With ωB97X-D3(BJ), we obtain for the product complex of the gas-phase abstraction Ru(acac)2(CO)2 + OH → Ru(CH3C(O)CHC(CH2)O)(acac)(CO)2 + H2O (doublet; acac: acetylacetonate) a length of the C–H bond that is cleaved in the reaction of 2.88 Å, a Mayer bond index of the C-H bond that the reaction cleaves of 0.00, a distance between the O and H atoms that become bonded in the reaction of 0.98 Å and a Mayer bond order for the oxygen–hydrogen bond established in the course of the reaction of 0.99.